transition state in the aqueous cleavage of the Ge-Si bond of GeH2F-SiH3 (a cluster model of SiGe) by HF, 3 further explicit waters, etchant at 1 mol/L, direct path with no adduct; at this point: Ge-F forms, Ge-Si breaks and 3 H transfers by B3LYP-D4/C-PCM → Ge-Si distance (bond to the leaving group) 3.334 Å, magnitude of the imaginary frequency 139 cm-1, Ge-F distance (forming bond) 1.793 Å, angle between the forming bond and the bond to the leaving group 87 degrees
intermediate in the aqueous oxidation of the Ge-Si bond of Ge(OH)-Si at a corner of a ten-atom cage cut from silicon and capped with H, as on a (111) face, with Si elsewhere (a cluster model of SiGe) by peracetic acid, 3 further explicit waters, etchant at 1 mol/L, multistep oxidation; at this point: with the bond whole by B3LYP-D4/C-PCM → Ge-Si distance (bond to the leaving group) 2.408 Å
fourth transition state in the aqueous oxidation of the Ge-Si bond of Ge(OH)3-SiH3 (a cluster model of SiGe) by H2O2 with F⁻, 3 further explicit waters, etchant at 1 mol/L, its parts already together, multistep oxidation; at this point: Si-F breaks by B3LYP-D4/C-PCM → Ge-Si distance (bond to the leaving group) 5.205 Å, magnitude of the imaginary frequency 123 cm-1